Calculated properties

compound	system	method	remark	result
Si(100)-(2×1):H surface (one H per dimer atom) after substitution of F for H at 5.1 sites/nm²	recoil ejection of SiF from the surface, single trajectory, recoil energy 8.61 eV, whole SiF group kicked along the outward surface normal, 3 Si–Si bonds to the surface, group's Si atom 1.52 Å below the topmost atom, 1.18 nm² cell, 0 K	r2SCAN molecular dynamics	-	increase in potential energy at t = 100.3 fs 6.47 eV; increase in potential energy at t = 125.8 fs 6.70 eV
fluorinated (-111) surface of monoclinic HfO2 with 18.3 fluorine atoms per square nanometer	one impact of a neutral 15 eV Ar atom, incident along the normal, aimed at a point 0.1 Å from the middle of the widest gap between the top atoms, on a line that passes 1.73 Å from F 1.0 Å above the top and 1.85 Å from F 0.3 Å above the top, slab at 0 K, depths below the host's highest atom, negative above it	r2SCAN molecular dynamics	the total energy wasn't well conserved; one trajectory, not a mean	increase in potential energy at t = 51.5 fs 4.73 eV; increase in potential energy at t = 64.5 fs 4.65 eV; increase in potential energy at t = 77.5 fs 5.81 eV; increase in potential energy at t = 90.4 fs 5.53 eV; increase in potential energy at t = 103.3 fs 6.23 eV; increase in potential energy at t = 144.5 fs 4.78 eV
pristine W(100)	one impact of a neutral 25 eV He atom, incidence along the surface normal, impact parameter 0.70 Å with respect to first-layer W and 1.57 Å with respect to W at 1.5 Å depth, surface temperature 0 K, depth counted downward from the top host atom	r2SCAN molecular dynamics	one trajectory, not a mean	increase in potential energy at t = 82.6 fs 0.73 eV
pristine Pt(111)	one impact of a neutral 14.3 eV Xe atom, incidence angle 45° from the surface normal, impact parameters 1.71 and 0.47 Å to two top-layer Pt atoms, slab at 0 K, depth measured from the topmost host atom, positive inward	r2SCAN molecular dynamics	one trajectory, not a mean	increase in potential energy at t = 90.2 fs 3.77 eV; increase in potential energy at t = 108.3 fs 4.37 eV; increase in potential energy at t = 116.3 fs 4.87 eV; increase in potential energy at t = 129.1 fs 3.45 eV; increase in potential energy at t = 168.3 fs 3.66 eV; increase in potential energy at t = 206.7 fs 3.99 eV